Calculated properties

| Crystal | Space group | Case | Method | Remark | Result |
|---|---|---|---|---|---|
| V3Mo3Al | P-1 | (010) surface, 11.3 Å film | HSE06 | - | vacuum work function 4.12 eV |
| AgF2Na | C2/m | - | PBEsol | - | formation enthalpy -1.80 eV atom⁻¹ |
| Zr4NbN4 | I4/m | (100) surface, 7.1 Å film | HSE06 | - | density of states within about 0.2 eV of the Fermi energy 0.280 states/eV per atom |
| AlO3Si (10-10) | P-31m | 16.4 Å slab | r2SCAN | - | surface energy γ 1.56 J m⁻² |
| Hf3Co2Cu | P4/mmm | Pd substituting for Cu, 1 in 4 | r2SCAN | doubtful: the cells may be in different spin or electronic states, so their differences needn't come from the stated change | energy of substitution -3.44 eV |
| MgRh4TiZn2 | P4/mmm | Ga-on-Zn substitution (Ga_Zn) (site 1 of 2), 1 out of 8 | WC | - | density of states within about 0.4 eV of the Fermi energy 0.382 states/eV per atom |
| F5Li2Mn | C2/c | neutral vacancy on the F sublattice (V_F) (next to 2 Li and 1 Mn), supercell of 32 atoms | HSE06 | - | mean outward displacement of first-shell atoms from the defect site 0.251 Å; greatest distance moved by any host atom 0.403 Å |
| BaRh2In5 | Immm | (010) surface, 11.7 Å film | r2SCAN | - | surface energy γ 0.90 J m⁻² |
| InS2 | C2/m | - | r2SCAN+D3(BJ) | - | bulk modulus 37 GPa |
| TaVO5 | P4/n | (100) surface, 6.8 Å film | PBEsol | - | surface energy γ 0.62 J m⁻² |
| GeHf2Si2V | Cmmm | - | r2SCAN | - | bulk modulus 132 GPa |
| Ni7Pt3 (100) | C2/m | 12.8 Å slab | PBEsol | - | surface energy γ 2.51 J m⁻² |
| Au2SnSrZn | I-4m2 | Al-on-Zn substitution (Al_Zn), 1 out of 5 | PBEsol | - | energy of substitution -0.35 eV |
| CuO2Sr | Cmcm | Mg-on-Cu substitution (Mg_Cu), 1 out of 8 | optB88-vdW | - | density of states within about 0.4 eV of the Fermi energy 0.210 states/eV per atom |
| Fe2GeMn | - | (110)-oriented slab, thickness ≈ 8 Å | r2SCAN | - | vacuum work function 4.68 eV |
| GeSb2Te4 (10-11) | R-3m | 3.7 Å slab | LDA | doubtful: it includes the strain energy of another functional's geometry | surface energy γ 0.51 J m⁻² |
| Mg2HgZnTe4 | P3m1 | neutral Zn vacancy, 32-atom cell | mTASK | doubtful: the moment doesn't fit the electron count, so bands are partly filled on this k-mesh | total magnetization of the cell 1.786 μB; highest spin moment of any atom 0.333 μB |
| AgCu9 (110) | P4/mmm | 5.5 Å slab | MEAM (force field) | - | surface energy γ 1.24 J m⁻² |
| K5CoSeO2 | P4/mmm | neutral Se vacancy, 36-atom cell, from the pure elements | r2SCAN | - | E_f 4.57 eV |
| ordered Sc2Se2Te0.5S0.5 | C2/m | - | r2SCAN+rVV10 | - | formation enthalpy -1.83 eV atom⁻¹ |
| Rh7Sb6Yb4 | Im-3m | In-on-Sb substitution (In_Sb), 1 out of 24 | r2SCAN | - | energy of substitution 0.57 eV |
| InNi2Y (10-10) | P63/mmc | 3.8 Å slab | LDA | doubtful: it includes the strain energy of another functional's geometry | surface energy γ 1.83 J m⁻² |
| ordered In0.8Al0.2As0.8Sb0.2 | I-4m2 | - | mBEEF | - | calculated E_LUMO − E_HOMO 0.134 eV |
| CuMg3Y2 | R-3m | neutral Mg antisite on the Cu site (Mg_Cu), relative to the pure elements, supercell of 24 atoms | PET-OMAD-S (machine-learned potential) | - | E_f -0.07 eV |